First-principles data

We ran PBEsol on r2SCAN+rVV10 geometries on a perovskite SrTiO3 supercell of 4 formula units with 1 Ti replaced by In and 1 H added interstitially (minimum-energy configuration among those sampled, fully optimized, P1 symmetry, a ≤ b ≤ c in pseudocubic notation) (remark: not checked against measurements) and found that its mean Z*_aa(H) is 1.51 e, its ⟨Z*_bb⟩ of H is 0.24 e and its average Born effective charge of H along the c axis is 0.29 e. We ran PBEsol on r2SCAN+rVV10 geometries on a perovskite SrHfO3 supercell of 8 formula units with 1 Hf replaced by Y and 1 H added interstitially (minimum-energy configuration among those sampled, fully optimized, P1 symmetry, a ≤ b ≤ c in pseudocubic notation) (remark: not checked against measurements) and found that its mean Z*_aa(H) is 1.31 e, its ⟨Z*_bb⟩ of H is 0.34 e and its average Born effective charge of H along the c axis is 0.28 e.